1. Ti located at the Σ5 (001) twist grain boundary of fcc Al, substitutional at the most open Al site, one solute per 0.80 nm²: r²SCAN (remark: this method missed its lab check; may depend on the cell's size) ΔE_seg (bulk Al substitutional reference, negative = exothermic segregation) 0.15 eV